DFT results

La₂SnO, thin (001)-oriented layer, with a thickness of about 9 Å, orientation given in the ordered crystal's own axes by DFT-r2SCAN (remark: doubtful) => electron work function 3.17 eV